Simulation summary

PBEsol on r2SCAN geometries gives Co diffusion by exchange with a vacancy in ZrC (space group Fm-3m) (on Zr's site, paired with a vacancy of Zr) (remark: the same calculation in r2SCAN missed its lab check; a lower path may be missing) an activation energy for diffusion with a frozen-in vacancy concentration of 1.79 eV.
LDA on PBEsol geometries predicts that Pt randomly substituted for Rh in Rh (space group Fm-3m) (5.8 per 100 lattice sites) has a N(E_F) of 1.2 states/(eV atom).
r2SCAN ΔSCF on r2SCAN+rVV10 geometries gives an S atom (bonded to H and C, and to Cu of the surface) of intact adsorbed EtSH on bare Cu2O(111) (coverage 0.81 per nm²) (remark: not checked against measurements; another termination may be more stable; the surface is metastable, as it has a lower form; less sure, as electrons probably drifted into a level that the hole pulls down) a binding-energy shift ΔE_b of the S 2p3/2 photoelectron peak from that of S bound to H and C in gas-phase EtSH of 0.22 eV and a final-state (screening) part of the S 2p3/2 shift (relative to S bonded to H and C in gaseous EtSH) of -2.25 eV.
HSE06 on r2SCAN geometries gives a Ga atom (bonded to 4 O at 1.80 to 2.00 Å) in amorphous phase of InGaZnO4 (3 K/ps quench) (defect-free, quenched sample 6) (remark: such values missed their lab check; a learned potential made the glass) a ⁷¹Ga quadrupolar coupling constant C_Q of 24.8 MHz.